According to r²SCAN+rVV10, a freestanding polar orthorhombic (Pmn2_1) HfO2 (110) slab with 3 cation layers (indices defined for lattice constants 3.4, 5.1, 3.8 Å, nothing adsorbed) (remark: not checked against measurements) has an average Bader charge on the cations of cation plane 1, counting inwards from the surface (mean of the two sides) of 2.64 e and an average Bader charge on the cations of cation plane 2, counting inwards from the surface (mean of the two sides) of 2.66 e.

At the r²SCAN+rVV10 level, an unsupported (010) nanosheet comprising 3 cationic layers of m-Hf0.5Zr0.5O2 (P21/c) (plane-by-plane Hf/Zr ordering, uncovered surfaces) (remark: not checked against measurements; it may have no barrier to the lower form; only metastable) shows an average net cation charge from Bader analysis in cation layer 1, counted from the termination with the higher vacuum level of 2.58 e, an average net cation charge from Bader analysis in cation layer 2, counted from the termination with the higher vacuum level of 2.65 e and an average net cation charge from Bader analysis in cation layer 3, counted from the termination with the higher vacuum level of 2.58 e.

According to r²SCAN+rVV10, a free-standing (010) film of 6 cation layers cut from polar orthorhombic (Pca21) ZrO2 (polar axis c, with 2 × (O replaced by NH) on each face per 27 Å² cell) (remark: not checked against measurements) has an average Bader charge on the cations of cation plane 1, counting inwards from the surface (mean of the two sides) of 2.51 e, an average Bader charge on the cations of cation plane 2, counting inwards from the surface (mean of the two sides) of 2.63 e and an average Bader charge on the cations of cation plane 3, counting inwards from the surface (mean of the two sides) of 2.68 e.

At the r²SCAN+rVV10 level, a free-standing (0001) film of 6 cation layers cut from wurtzite (P63mc) AlN (2×2 cell, with 3 × (F⁻ added on the positive face and H⁺ added on the negative face) per 33 Å² cell) (remark: not checked against measurements) shows an average Bader charge on the cations of cation plane 1, counting from the surface with positive polarization charge of 2.44 e, an average Bader charge on the cations of cation plane 2, counting from the surface with positive polarization charge of 2.41 e, an average Bader charge on the cations of cation plane 3, counting from the surface with positive polarization charge of 2.41 e, an average Bader charge on the cations of cation plane 4, counting from the surface with positive polarization charge of 2.41 e, an average Bader charge on the cations of cation plane 5, counting from the surface with positive polarization charge of 2.41 e and an average Bader charge on the cations of cation plane 6, counting from the surface with positive polarization charge of 2.41 e.

At the r²SCAN+rVV10 level, an unsupported ultrathin film of rutile-phase GeO2 (P42/mnm) consisting of 4 cation planes parallel to (110) (both in-plane lattice parameters strained by +2%, bare faces) (remark: not checked against measurements) shows an average Bader charge on the cations of cation plane 1, counting inwards from the surface (mean of the two sides) of 2.48 e and an average Bader charge on the cations of cation plane 2, counting inwards from the surface (mean of the two sides) of 2.56 e.

According to r²SCAN+rVV10, an unsupported ZnO(110) film (NaCl structure, Fm-3m, 10 cation layers) (clean surface) (remark: not checked against measurements) has an average Bader charge on the cations of cation plane 1, counting inwards from the surface (mean of the two sides) of 1.23 e, an average Bader charge on the cations of cation plane 2, counting inwards from the surface (mean of the two sides) of 1.30 e, an average Bader charge on the cations of cation plane 3, counting inwards from the surface (mean of the two sides) of 1.32 e, an average Bader charge on the cations of cation plane 4, counting inwards from the surface (mean of the two sides) of 1.32 e and an average Bader charge on the cations of cation plane 5, counting inwards from the surface (mean of the two sides) of 1.32 e.

At the r²SCAN+rVV10 level, the 10-cation-layer free-standing (11-20) slab of hexagonal wurtzite GaN (P63mc) (both in-plane lattice parameters strained by +2%, bare faces) (remark: not checked against measurements) shows an average Bader charge on the cations of cation plane 1, counting inwards from the surface (mean of the two sides) of 1.52 e, an average Bader charge on the cations of cation plane 2, counting inwards from the surface (mean of the two sides) of 1.62 e, an average Bader charge on the cations of cation plane 3, counting inwards from the surface (mean of the two sides) of 1.60 e, an average Bader charge on the cations of cation plane 4, counting inwards from the surface (mean of the two sides) of 1.61 e and an average Bader charge on the cations of cation plane 5, counting inwards from the surface (mean of the two sides) of 1.61 e.

According to r²SCAN+rVV10, a (001)-cut slab of θ-Al2O3 (C2/m) with 6 cationic layers and vacuum on both sides (indexed on a 11.8 × 2.9 × 5.6 Å cell, 2×1 cell, with 2 × (O replaced by NH) on each face per 34 Å² cell) (remark: not checked against measurements) has an average Bader charge on the cations of cation plane 1, counting inwards from the surface (mean of the two sides) of 2.47 e, an average Bader charge on the cations of cation plane 2, counting inwards from the surface (mean of the two sides) of 2.50 e and an average Bader charge on the cations of cation plane 3, counting inwards from the surface (mean of the two sides) of 2.50 e.